r²SCAN+rVV10 gives originally adsorbate-free NiSi(010) (space group setting Pnma, shortest cell edge b) after an uptake of 14.2 N atoms/nm² (1.13 nm² cell) (remark: a rebuilt layer, which a real surface needn't reach; from a provisional projection; the starting surface has a lower form) a mean ICOHP of the intact Si–Ni back bonds before modification, for surface Si bonded to 3 N of the added atoms of -1.94 eV and an avg. ICOHP (Si–Ni back bonds, intact), after modification, surface Si bound to 3 added N of -1.63 eV.